First-principles data

HISS gives LaSbO4 [I4_1/a, no. 88] a K0 of 130 GPa. PET-OMAD-S (machine-learned potential) predicts that SnPbScI7 [Cm] has a K0 of 12 GPa. HISS predicts that Ti5MoAl2C4 [P-3m1, no. 164] has a D(E) averaged from about 0.4 eV below to about 0.4 eV above EF of 0.237 states/eV per atom. r2SCAN predicts that wurtzite GaP [P63mc] (-1.5% biaxial strain in the (10-10) plane) has a lowest Γ-point phonon frequency excluding acoustic modes (imaginary reported as negative) of 77.78 1/cm, an ε∞ (isotropic average) of 9.118 and a polarization-averaged long-wavelength refractive index of 3.020. Measurements on unstrained GaP (F-43m) find a refractive index of 3.2 (optical region). Measurements on unstrained GaP (cubic, F-43m) find an electronic permittivity of 9.11. r2SCAN predicts that Zn4As2IBr [I-4, no. 82] (-1.6% isotropic strain within the (100) plane) has an ε(0) of 15. PET-MAD-S 1.6 (machine-learned potential) predicts that TaNb6Pd [I4/mmm, no. 139] has a polycrystalline shear modulus in the Voigt-Reuss-Hill approximation of 45.74 GPa, an E_Hill of 124.0 GPa, a C11 of 215.3 GPa, a C12 of 102.6 GPa, a C13 of 114.1 GPa and a C33 of 194.8 GPa. GAM gives Cu2HgSiS4 [I-42m, no. 121] a V/N of 21 A^3/atom. HSE06 predicts that CsCuF5 [Immm, no. 71] has a lowest Γ-point phonon frequency excluding acoustic modes (imaginary reported as negative) of 46.90 1/cm. r2SCAN predicts that Ba2HfTiRh2P4 [C222, no. 21] has a V/N of 21 A^3/atom. PBEsol gives ScAlN2 [P-4m2, no. 115] (under 6 GPa pressure) a calculated band-gap energy of 2.0 eV. PBEsol predicts that Ca3PbF8 [Pm-3m, no. 221] (-0.8% isotropic strain within the (001) plane) has an ε(0) of 11. WC predicts that SnGe4C [I-4m2] has an enthalpy of formation of 0.5 eV/atom. PBEsol gives LaCo2Si [R-3m, no. 166] a K0 of 99 GPa. PBEsol predicts that SnSi2 [I4_1/amd, no. 141] (-0.75% isotropic strain within the (001) plane) (remark: without LO-TO splitting) has a highest Γ-point phonon frequency of 441 1/cm. revTPSS predicts that Mg2CdSe3 [Cc, no. 9] has a calculated band-gap energy of 2.1 eV. LDA gives Ca2PbSe3 [P-3m1] a hole effective mass mh* harmonically averaged over directions of 0.315 m_0.